DFT results

* AgCrO4 [C2/m]: r²SCAN+rVV10 formation enthalpy -1.2 eV per atom